Cl_i in low-density a-InGaZnO<sub>4</sub> (ρ = 5.24 g/cm³) by DD-PBE0 (remark: a learned potential made the glass; not checked against measurements; a lower hop is often missed; one hop doesn't show how mobile it is) -> standard deviation over sites of the lowest single-hop barrier (charge -1, Cl moves to another place) 0.37 eV
interstitial O in amorphous In-Zn oxide (In:Zn = 1:5) by DFT-r2SCAN (remark: a learned potential made the glass; not checked against measurements; it may sooner change its charge at most sites; a lower hop is often missed) -> standard deviation over sites of the lowest single-hop barrier (charge -2, the spare oxide ion moves on) 0.38 eV, standard deviation over sites of the lowest single-hop barrier (charge 0, the O-O bond passes to another pair of O) 0.19 eV